## monoclinic ordered Sc2Te0.75Se2.25 (space group C2), +3% equibiaxial strain in (010)
hybrid DFT (HSE06) results
calculated bandgap energy: 1.26 eV

## ZnTe (space group R-3m)
HSE06+D3(BJ) results
calculated bandgap energy: 1.52 eV
experiment: ZnTe (F-43m): band gap 2.26 eV (bulk)

## tetragonal CaAl2S4 (space group I422), uniaxial strain ε = -0.8% along [100]
DFT (r2SCAN) results
mean atomic volume: 21.9 A^3/atom

## GdNbO4 (space group C2/c), +3% biaxial strain in the (001) plane
SevenNet-0 (machine-learned potential) results
remark: doubtful
mean atomic volume: 13.4 A^3/atom

## In7NAs6 (space group R3m), +1.6% biaxial strain in the (0001) plane, other dimensions held
DFT (PBEsol) results
strain energy per atom: 5.365 meV per atom
average of the two in-plane principal stresses (tension taken as positive): 2.058 GPa

## orthorhombic MgLa2Co2 (space group Cmmm), uniaxial strain ε = +1.2% along [001]
DFT (PBEsol) results
length of lattice vector a: 3.933 angstrom
length of lattice vector b: 14.24 angstrom
lattice parameter c: 4.087 angstrom
mass density: 6.093 g/cc
average nearest-neighbor distance: 2.672 angstrom
shortest Mg–X distance (X in the first shell): 3.034 angstrom

## orthorhombic ordered Cd0.75Hg0.25S (space group Pmm2)
DFT (PBEsol) results
formation enthalpy: -0.51 eV per atom

## Co4Al2Si3Ge (space group Cm), at 15 GPa
DFT (PBEsol) results
near-Fermi-level density of states (DOS, window half-width ≈ 0.2 eV): 0.272 states/eV per atom

## tetragonal Mn2NiIn3 (space group P4/mmm), +3% equibiaxial strain in (110)
DFT (r2SCAN) results
near-Fermi-level density of states (DOS, window half-width ≈ 0.2 eV): 0.524 states/eV per atom
spin polarisation of the electronic states near the Fermi level: -39.56 %
highest spin moment of any atom: 3.627 μ_B

## orthorhombic Sr3C (space group Cmme)
HISS results
near-Fermi-level density of states (DOS, window half-width ≈ 0.2 eV): 0.689 states/eV per atom

## 4H-SiC, initially P63mc
PBEsol+D3(BJ) results
ΔE relative to P3m1: -0.56 meV per atom

## tetragonal YRu4Si6 (space group I-42m)
HSE12s results
near-Fermi-level density of states (DOS, window half-width ≈ 0.4 eV): 0.313 states/eV per atom

## HfZrCr6N8 (space group Fmmm)
SevenNet-0 (machine-learned potential) results
remark: not the ground state
formation enthalpy: -0.76 eV per atom

## monoclinic RuO4 (space group C2/c), uniaxial strain ε = +1.5% along [100]
r²SCAN+D3(BJ) results
calculated bandgap energy: 2.59 eV

## tetragonal CaGa2Po4 (space group I422)
PET-MAD-S 1.6 (machine-learned potential) results
remark: without LO-TO splitting
maximum zone-center phonon frequency (no LO-TO splitting): 203 cm⁻¹

## Cs2Rb2HgSb2 (space group R-3m), +1% biaxial strain in the (0001) plane
hybrid DFT (HSE06) results
calculated minimum direct band gap: 1.400 eV
hole effective mass (harmonic mean over directions): 1.233 m_0
strain energy per atom: 0.693 meV per atom
average of the two in-plane principal stresses (tension taken as positive): 0.206 GPa

## tetragonal K5AgO2Se (space group P4/mmm), uniaxial strain ε = +2% along [001]
DFT (r2SCAN) results
remark: doubtful
CBM effective mass: 0.63 m_0

## N (space group P42/mnm)
CHGNet 0.3.0+D3(BJ) (machine-learned potential) results
mean atomic volume: 20.1 A^3/atom

## trigonal Ta3Co2Mo4 (space group P-3m1)
MACE-MPA-0 (machine-learned potential) results
mean atomic volume: 15.5 A^3/atom

## In2Al6N4Sb3As (space group Cm)
DFT (PBEsol) results
mass density: 4.638 g/cc
average nearest-neighbor distance: 2.142 angstrom
length of lattice vector a: 12.91 angstrom
length of lattice vector b: 8.183 angstrom
lattice parameter c: 6.328 angstrom
cell angle beta (conventional cell): 108.0 degrees

## triclinic SrCaIrAuIn4 (space group P1)
vdW-DF-C09 results
near-Fermi-level density of states (DOS, window half-width ≈ 0.4 eV): 0.467 states/eV per atom

## In2O2Te (space group I4/mmm)
DFT (PBEsol) results
remark: doubtful: the cell is unstable against strain in DFT
elastic stiffness constant C11: 132.3 GPa
elastic stiffness constant C12: 112.6 GPa
elastic stiffness constant C13: 41.90 GPa
elastic stiffness constant C33: 100.9 GPa
elastic stiffness constant C44: -28.11 GPa

## cubic VIr3 (space group Pm-3m)
DFT (r2SCAN) results
near-Fermi-level density of states (DOS, window half-width ≈ 0.2 eV): 0.466 states/eV per atom
Fermi-surface average of vF: 5.266 10⁵ m/s

## orthorhombic Ti2Mn2Ir2GaSi (space group C222), uud spin arrangement
hybrid DFT (HSE06) results
calculated bandgap energy: 0.00 eV